DFT results

Calculations on a complex of a substitutional Nb impurity at the Hf site and a substitutional Sr impurity at the Hf site in monoclinic HfO2 (charge 0, spin 1/2, about C1 symmetry, nucleus: Hf with 7 O at 1.97 to 2.41 Å, 2.09 Å from the atom with the most spin) with r2SCAN on HSE06 geometries (remark: this charge is never the stable one; the isotropic part lacks core polarization) yield an isotropic hyperfine coupling constant of ¹⁷⁷Hf of -21.0 MHz and an axial part (A∥ − A_iso)/2 of the ¹⁷⁷Hf hyperfine tensor of -0.98 MHz.